DFT results

parallel-stacked bilayer WSi2N4 (AbBcBbA BcCaCcB), stacking written from the bottom layer up, anion sites capitalized, field D/ε0 applied normal to the layers, positive toward the top, no relaxation in the field
functional: DFT (LDA)
remark: not checked against measurements
α⊥/(ε_0A) (electronic polarizability normalized by area A, slope of potential step vs. field): 15.45 Å